Computed values

Cl at the asymmetric 52.2° grain boundary (3 -4 0)/(2 -11 10) (Σ75) in fcc Cu, lowest arrangement found, 2.09 solute atoms per nm² | DFT-r2SCAN (remark: not checked against measurements; the solute changed the boundary's structure) | mean segregation energy per solute atom from the most favorable site in bulk Cu, negative if bound -1.69 eV
W [Im-3m], off-center F on W's site | DFT-r2SCAN (remark: not checked against measurements) | site energy of F relative to its most favourable site, E_f − E_f,min 0.00 eV
Sn substituting for one Si atom at a depth of 4.4 Å in Si-terminated C54 TiSi2(111), c > b > a cell setting | rev-vdW-DF2 (remark: this method missed its lab check on pure metals; the clean surface is partly reconstructed) | substitution energy E_sub (Sn from solid α-Sn, Si to solid Si) 1.30 eV
cubic diamond (carbon), Fe in an interstitial position | DFT-r2SCAN (remark: a lower state may be missing) | unpaired electron number in the q = +2 state 0.0 | unpaired electron number in the q = +1 state 1 | unpaired electron number in the q = 0 state 2 | unpaired electron number in the q = -1 state 1 | unpaired electron number in the q = -2 state 0.0 | m_loc(Fe), q = +1, PAW-sphere projection 0.68 Bohr magnetons
gas-phase dissociation SiH2(OtBu)⁻ → SiH(OtBu) + H⁻ | ωB97M-V//ωB97X-D3(BJ) (remark: not checked against measurements) | reaction energy for dissociation at 0 K 2.74 eV
octafluorocyclobutane adsorbed on α-quartz SiO2(0001) with 9.7 geminal silanols per nm², coverage 0.70 per nm², intact | r²SCAN+rVV10 | shortest nonbonded F···Si distance between adsorbate F and surface Si 3.23 Å
clean TiN(100) surface, F atom (bonded to N; one of 3 alike) of intact adsorbed NF3, 0.86 nm⁻² coverage | r²SCAN ΔSCF on r²SCAN+rVV10 geometries (remark: not checked against measurements; at best metastable, as a reacted form is lower) | chemical shift of the fluorine 1s binding energy relative to fluorine bonded to nitrogen in NF3 vapour, corrected by adding the work function of the adsorbate-free surface -5.22 eV | initial-state term of ΔEB(F 1s) relative to F attached to N in NF3 gas, after adding the work function Φ of the adsorbate-free surface 0.07 eV | final-state contribution to the F 1s core-level shift relative to F bonded to N in gas-phase NF3, with the work function of the adsorbate-free surface added -5.29 eV
β-Ga2O3 [C2/m], Cr on Ga's site, charge 0, spin 3/2, on the Ga site with 6 O at a mean 2.00 Å, about Cs symmetry, nucleus: Ga with 4 O at 1.83 to 1.87 Å, 3.34 Å from the atom with the most spin, mean of 2 alike | PBEsol on HSE06 geometries (remark: the isotropic part lacks core polarization) | ⁶⁹Ga isotropic hyperfine coupling 13.1 MHz | b(⁶⁹Ga) (axial hf term, A∥ = a + 2b) 0.82 MHz
single Ru adatom on the Ta_0.75Bi_0.25 top layer of Ta(110) | r²SCAN+rVV10 (remark: a lower site may have been missed; the adatom is metastable, as it's lower once it enters or rearranges the surface; probably depends on the cell's size; the added element's arrangement is assumed) | place-exchange energy with a surface atom 0.554 eV
Hf(OiPr)4 adsorbed on Mo(110), with half a layer of O in threefold hollows (2×1), undissociated, 0.55 molecules/nm² | rev-vdW-DF2 | min. d(Hf–O), adsorbate Hf to surface O 2.19 Å
4H-silicon carbide, substitutional Pt on the Si site, Si_h site, net magnetic moment 1 μB when the charge is +1 and 2 μB when it is 0 | DFT-r2SCAN (remark: the spin is unsure; such energies were too low in their lab check) | vertical optical emission energy, conduction band to defect, charge +1 before capture 1.48 eV | E_abs for electron photoemission to the conduction band from q = 0 (vertical) 2.00 eV | photon energy of vertical emission on hole capture at charge 0, if radiative 0.61 eV | vertical optical ionization energy, hole to the valence band, initial charge state +1 1.13 eV
pre-reactive complex for the protonolysis reaction HfI4 + N2H4 → Hf(NH2NH)I3 + HI in the gas phase, multiplicity = 1 | ωB97M-V//ωB97X-D3(BJ) (remark: not checked against measurements) | H(298 K) − ΣH(free reactants, 298 K) -119.7 kJ mol⁻¹
N dopant at the O site of amorphous In-Ga-O with cation ratio In:Ga = 3:1, on a host O site, original nearest neighbours Ga (1.84 Å), Ga (1.98 Å), In (2.24 Å) and In (2.43 Å) | DFT-HSE06 (remark: a learned potential made the glass; not checked against measurements, and a related check on crystals missed; the RPA puts such levels lower in energy; one site in one model) | transition level (−1/+1) below Ec 0.28 eV
InGaZnO4 (amorphous, low density, 5.53 g/cm³), Ga atom (bonded to 4 O; 3.21 Å from the defect) at interstitial H (charge +1; as a hydroxyl; nearest metals Zn at 2.5 Å, In at 2.6 Å, Zn at 2.6 Å, Ga at 2.7 Å and Zn at 2.9 Å) | DFT-r2SCAN (remark: not checked against measurements; a learned potential made the glass; the structure isn't a minimum in HSE06; includes a lasting rearrangement of the glass; without the cell's charged background, about 0.2 eV higher per unit of positive charge; with the core hole its sign may differ) | initial-state Ga 1s core-level binding energy shift relative to the Ga average in the defect-free film -0.15 eV | initial-state contribution to the Ga 1s binding energy shift, referenced to the same atom with no defect present 0.30 eV
bilayer of α-In2Se3-type In2S3 (fourfold side down) in AbBcA BcCaB stacking, anion positions in capital letters, lowest atomic plane first | rev-vdW-DF2 (remark: not checked against measurements; rough, as the gap is nearly or fully closed; a layer's own planes slip at some shifts, so it may keep its form only by symmetry) | computed energy band gap 0.01 eV
clean Ru(0001), reaction WF4* → WF3* + F* (further dissociation; following WF6 → WF5* + F* and then WF5* → WF4* + F*; the grafted W is bonded to three Ru of the surface), A = 1.01 nm² per surface cell | r²SCAN+rVV10 | Bader atomic charge Q(Ru) of the reacting atom in the transition-state structure 0.05 e | Bader atomic charge Q(W) of the reacting atom in the transition-state structure 2.04 e | Bader atomic charge Q(F) of the reacting atom in the transition-state structure -0.68 e
the reaction Al(N(CH3)2)2Cl* → Al(N(CH3)2)2* + Cl* on Al-terminated RuAl(100) | harmonic transition-state theory on RPBE//rev-vdW-DF2 | log₁₀ of the forward rate constant kf (s⁻¹) at 200 °C 7.4 | log₁₀ of the forward rate constant kf (s⁻¹) at 300 °C 8.5 | log₁₀ of the forward rate constant kf (s⁻¹) at 400 °C 9.2 | log10(k_rev/s⁻¹) at 300 °C, per site at unit coverages 9.9 | log10 γ at 300 °C, γ = reaction probability per gas-surface collision 0.0
Si dangling bond (backed by two Si and one O) with P in place of the Si near the interface of HfO2 on Si(001), 0.5 Å deep in Si, interface 1, top HfO2/Si(001) interface | DFT-r2SCAN (remark: one site in one model; shallow levels aren't counted) | energetically favored charge state with EF at the VBM of silicon 0.00 e | stable charge state with the Fermi level at the conduction band minimum of Si -2 e
Cu2O(100) with 5.6 bridging OH per nm² (a model of copper's native oxide), reaction AlMe3 → AlMe2* + Me* (AlMe3 = trimethylaluminium), 1.43 nm² cell, gas at 10 Pa | transition-state theory on r²SCAN+rVV10 (remark: this method missed its lab check on sticking probabilities; the saddle covers only part of the step; with estimated vibrations) | log10 of the pre-exponential factor for the reaction from the adsorbed state in s⁻¹ at 250 °C 12.8 | log10 of the forward rate constant from the adsorbed state (s⁻¹) at 250 °C 3.0
interstitial Ru in amorphous Zn2SiO4, net charge +4, mean of per-cell minimum-energy sites | DFT-r2SCAN (remark: this method missed its lab check; a learned potential made the glass) | shortest Ru–X distance (X = any atom) 1.89 Å
amorphous In-Ga-Zn oxide (In:Ga:Zn = 1:1:4), O atom (bonded to 2 Ga and 2 Zn; 3.02 Å from the defect) at an O vacancy holding one H (charge +1; as H on metal; the missing O was bonded to 1 In, 1 Ga and 2 Zn; nearest metals Ga at 1.9 Å, Zn at 2.0 Å, In at 2.5 Å, Zn at 2.6 Å and Zn at 3.3 Å) | LAK on r²SCAN geometries (remark: such values missed their lab check; a learned potential made the glass) | oxygen-17 quadrupolar coupling C_Q -2.08 MHz
reaction Rh(Me-amd)(CO)2(g) + 2 (CH3)2NNH2(g) → Rh(s) + 2 CH3NCH2(g) + 4 HCN(g) + 2 CO(g) + 11/2 H2(g), Me-amd: N,N'-dimethylacetamidinate | rev-vdW-DF2 (remark: this method missed its lab check, putting depositions too far uphill) | electronic contribution to the reaction energy 8.62 eV | reaction free energy at 200 °C with each gas at 1 bar -0.10 eV | reaction free energy at 300 °C with each gas at 1 bar -1.57 eV | reaction free energy at 400 °C with each gas at 1 bar -3.05 eV
an isolated pair of neutral B and Ne atoms, lowest electronic state found, relative to the separate atoms | scalar-relativistic ωB97M-V (remark: not checked against measurements) | interaction energy ΔE_int at 2 Å 0.432 eV | interaction energy ΔE_int at 2.2 Å 0.218 eV | interaction energy ΔE_int at 2.4 Å 0.101 eV | interaction energy ΔE_int at 2.6 Å 0.041 eV
the aqueous equilibrium [Ni(H2O)6]²⁺ + C3H2O4²⁻ ⇌ [Ni(C3H2O4)(H2O)4] + 2 H2O, ligand, in any protonation state: malonate | ωB97M-V/SMD//B3LYP-D4 with no outer waters (remark: this method missed its lab check; the method's mean absolute error on like measurements is 8.1 log units) | log10 of the stability constant at 25 °C 14.6 | standard reaction free energy ΔG° at 25 °C -83.6 kJ mol⁻¹